First-principles data

tetragonal Hf2Ag(001) surface [I4/mmm], 5.9 Å film / GGA-PBE / density of states within about 0.2 eV of the Fermi energy: 2.083 states/eV per atom
wurtzite indium antimonide(11-20) surface, 4.5 Å film / GGA-PBE / E_vac − E_CBM: 3.58 eV; vs measured: InSb (zincblende, F-43m): electron affinity = 4.59 eV (298 K)
rhombohedral GST124 (GeSb2Te4) [R3m], 2D sheet, 1 layer / rev-vdW-DF2 (remark: doubtful) / E_vac − E_CBM: 4.93 eV
monoclinic Mo2ReS5Se [Cm] / PET-OMat-S (machine-learned potential) (remark: doubtful: it includes the strain energy of another functional's geometry) / formation energy from the elements: -0.66 eV per atom
tetragonal HgBrI [P-4m2] / MACE-MPA-0+D3(BJ) (machine-learned potential) / Hill-averaged shear modulus G_H: 4.77 GPa / Young's modulus (Voigt–Reuss–Hill average): 12.66 GPa / elastic modulus C11: 23.63 GPa / elastic modulus C12: 5.01 GPa / elastic modulus C13: 9.52 GPa / elastic modulus C33: 14.67 GPa
orthorhombic Ga4P2NAs [Ima2] / GGA-PBEsol / average distance from N to its 4 nearest neighbors: 2.055 Å
rhombohedral silver indium telluride (AgInTe2) [R3m], (11-20) facet, 6.6 Å film / GGA-PBEsol / nearest-neighbor distance averaged over all atoms: 2.768 Å / slab thickness between the outermost nuclei: 5.263 Å / minimum interatomic distance: 2.695 Å
InAl4P3As2 [R3m], (11-20) surface, 4.0 Å film / r2SCAN+rVV10 / IP: 6.02 eV
orthorhombic IrPdSi2(100) surface [Pmn21], 5.2 Å film / r²SCAN / work function Φ: 4.86 eV
rhombohedral Sc2In2AlN5 [R3m], neutral V(In) (site 2 of 2), 40-atom cell / GGA-PBEsol (remark: doubtful) / total spin magnetic moment of the cell: 0.364 Bohr magnetons / highest spin magnetic moment among all atomic sites: 0.130 Bohr magnetons
C15 ZrZn2 [Fd-3m] / LAK (remark: doubtful) / density of states within about 0.4 eV of the Fermi energy: 0.889 states/eV per atom
orthorhombic Ag3Sn(100) surface, 9.6 Å film / r²SCAN (remark: doubtful: it includes the strain energy of another functional's geometry) / surface energy per unit area: 0.63 J m-2